First-principles data

β-BaCu2S2, (001) in-plane biaxial strain of +2% | PET-OMat-S+D3(BJ) (machine-learned potential) | strain energy per atom 5.873 meV atom⁻¹ | ⟨σ∥⟩ (tension positive) 2.124 GPa
B1 BrNa, ε_[001] = -2%, uniaxial | MACE-MPA-0 (machine-learned potential) | strain energy per atom 1.317 meV atom⁻¹ | axial stress under uniaxial loading (tensile positive) -0.809 GPa
rock-salt PbTe, (001) in-plane biaxial strain of +1.5% | DFT-PBE | strain energy per atom 5.046 meV atom⁻¹ | ⟨σ∥⟩ (tension positive) 1.504 GPa
B2 LaMg (Pm-3m), ε_[001] = +2%, uniaxial | PET-OMat-S (machine-learned potential) | strain energy per atom 0.471 meV atom⁻¹ | axial stress under uniaxial loading (tensile positive) 0.263 GPa
fluorite-type CoSi2 (Fm-3m), ε_[110] = +2%, uniaxial | GFN1-xTB (tight binding) | strain energy per atom 2.448 meV atom⁻¹ | axial stress under uniaxial loading (tensile positive) 2.902 GPa
Na3As-type Li3P, (0001) in-plane biaxial strain of +1% | PBEsol+D3 | strain energy per atom 1.137 meV atom⁻¹ | ⟨σ∥⟩ (tension positive) 1.281 GPa
O2Zr (P4_2/nmc), +3% biaxial (001) strain at constant perpendicular cell length | PET-OMat-S (machine-learned potential) | strain energy per atom 33.14 meV atom⁻¹ | ⟨σ∥⟩ (tension positive) 14.28 GPa
ordered AlP0.5Sb0.5 (P-4m2), ε_[100] = -1%, uniaxial | PBE+D3(BJ) | strain energy per atom 0.777 meV atom⁻¹ | axial stress under uniaxial loading (tensile positive) -1.021 GPa